formula  symmetry  system  lab value  functional  remark  result
beta-brass (CuZn)  -  -  -  LDA (VWN)  -  density of states within about 0.2 eV of the Fermi level 0.244 states/eV per atom
SrCaIr3O8  #160  -  -  r2SCAN  doubtful: it includes the strain energy of another functional's geometry  formation energy -1.6 eV per atom
TiO2  Fd-3m  -  TiO2 (phase not stated): refractive index 2.58; TiO2 (rutile, P42/mnm): electronic permittivity 7.37 (weighted mean over directions), size of the birefringence 0.287 (mean value)  PBE  -  mean electronic relative permittivity 3.172; long-wavelength refractive index (mean over directions) 1.781; birefringence (extraordinary less ordinary index) 0.000
GeSi2  #164  (0001) biaxial strain, ε = -1%  -  SevenNet-0 (machine-learned potential)  -  volume 21 Å³ per atom
LaOI  P4/nmm  -  -  PBEsol  -  lowest optical phonon at the zone centre (negative if imaginary) 59.27 cm⁻¹; mean electronic relative permittivity 4.926; long-wavelength refractive index (mean over directions) 2.219; birefringence (extraordinary less ordinary index) -0.158
PtNi7Si4  #164  under 5 GPa pressure  -  PBE  -  density of states within about 0.4 eV of the Fermi level 0.487 states/eV per atom
WZ gallium arsenide  -  -  GaAs (zincblende, F-43m): band gap 1.43 eV  HSE06  -  calculated band gap 1.1 eV
ScGaAl2O6  #146  -  -  SevenNet-0 (machine-learned potential)  -  shear modulus (Hill average) 94.74 GPa; Young's modulus (Hill average) 246.3 GPa; elastic constant C11 357.1 GPa; elastic constant C12 160.8 GPa; elastic constant C13 121.9 GPa; elastic constant C33 330.2 GPa
PdNiGe2  #31  (001) biaxial strain, ε_∥ = +3.6%, ε_⊥ = 0  -  PBE  -  mean distance to the nearest neighbour 2.482 Å; shortest distance from Pd to its first shell of neighbours 2.473 Å; longest distance from Pd to its first shell of neighbours 3.058 Å
cesium hexafluorosilicate  #225  -  -  r2SCAN  -  electron effective mass 0.52 electron masses
GeSi2N4  Pm  +3% biaxial strain in the (001) plane  -  PET-MAD-S 1.6 (machine-learned potential)  -  energy relative to the unstrained cell 25.69 meV/atom; mean in-plane stress, positive in tension 12.11 GPa
LiMg2Zn  #225  in the unit cell of LiMg2Hg  -  PBE  -  elastic constant C44 38.41 GPa; Poisson's ratio (Hill average) 0.173; longitudinal speed of sound in a polycrystal 4.898 km/s; transverse speed of sound in a polycrystal 3.081 km/s; elastic Debye temperature 374.5 K
Mg2PBr  #187  -  -  rev-vdW-DF2  -  density of states within about 0.4 eV of the Fermi level 0.355 states/eV per atom
MnFeNi2  #47  +2.25% shear, axes [001] and [010]  -  PBEsol  -  density of states within about 0.4 eV of the Fermi level 0.964 states/eV per atom; largest spin moment on one atom 2.842 μB; energy relative to the unstrained cell 2.682 meV/atom; shear stress 3.514 GPa
LaPbAlTiO6  #216  uniaxial strain ∥ [001]: +3%, transverse dimensions constant  -  MACE-MPA-0+D3(BJ) (machine-learned potential)  -  energy relative to the unstrained cell 9.254 meV/atom; uniaxial stress, positive in tension 8.105 GPa
NaAuC2N2  #148  (0001) biaxial strain, ε_∥ = +1%, ε_⊥ = 0  -  PBEsol  -  electron effective mass 0.22 electron masses